DFT results

| Crystal | Space group | Case | Functional | Remark | Surface energy [J/m2] |
|---|---|---|---|---|---|
| hexagonal WRh₃ | #194 | (0001) surface, 4.4 Å thick film | PBEsol | doubtful: it includes the strain energy of another functional's geometry | 2.8 |
| tetragonal LiNiO₂ (lithium nickel oxide) | #141 | (001) surface, 8.3 Å thick film | r2SCAN | doubtful: it includes the strain energy of another functional's geometry | 1.6 |
| epsilon-cobalt monosilicide | - | (001) surface, 8.9 Å thick film | LDA | doubtful: it includes the strain energy of another functional's geometry | 2.4 |
| rhombohedral AgTaO₃ (silver tantalate) | #167 | (11-20) surface, 10.9 Å thick film | PET-OMat-S (machine-learned potential) | - | 0.6 |
| trigonal PdAgCuIn | #156 | (11-20) surface, 7.6 Å thick film | PBE | - | 0.6 |
| Nb2Cr2CN | P21/m | (010) surface, 4.6 Å film | r2SCAN+rVV10 | doubtful: it includes the strain energy of another functional's geometry | 3.1 |
| C54 titanium digermanide | - | (100) surface, 6.2 Å thick film | PET-MAD-S 1.6 (machine-learned potential) | - | 1.6 |
| rhombohedral Cu₆Zn | #166 | (11-20) surface, 6.4 Å thick film | PBEsol | - | 1.8 |